{"compound": "hydroxylated α-cristobalite SiO2(101) (single silanols, 4.9 OH/nm²)", "system": "band of the antisymmetric Si-C stretch of CH3 bonded to Si (mixed with the rock of CH3 bonded to Si; one mode per cell) at the reacting site after the step O-H* + SiMe3(NMe2) → O-SiMe3* + HNMe2, 1.6 nm² cell", "method": "r2SCAN+rVV10", "remark": "the product may have lower forms", "mean length of the stretching bonds [Å]": 1.861, "Cartesian force constant between the bond's two atoms (along the bond) [eV/Å²]": 15.1}